* HfV2WN2 (P4mm): rSCAN DOS near E_F (about ±0.4 eV) 0.521 states/eV per atom
* GaAuNi2 (Pmma), (001)-oriented surface, thickness t = 12.3 Å: PBEsol DOS near E_F (about ±0.2 eV) 0.513 states/eV per atom
* ordered Zn0.5Cd0.5Sn0.5Ge0.5As2 (P1): r²SCAN+rVV10 (remark: doubtful: the gap is so narrow that the bands may be inverted) hole effective mass (harmonic mean over directions) 0.062 m₀
* Ru5Nb2Ti3 (P-1): r2SCAN a-axis lattice constant 3.085 Å, b-axis length 6.932 Å, c 6.987 Å